DFT results

## wurtzite ZnTe (space group P63mc), wavelength: 248
hybrid DFT (HSE06) results
refractive index n at 248 nm from the HSE06 band structure: 3.27
birefringence at 248 nm from the HSE06 band structure: 0.026

## Bi1 Mo1 O6 Sb1 (space group C2), wavelength: 248
hybrid DFT (HSE06) results
refractive index n at 248 nm from the HSE06 band structure: 2.82
birefringence at 248 nm from the HSE06 band structure: 0.196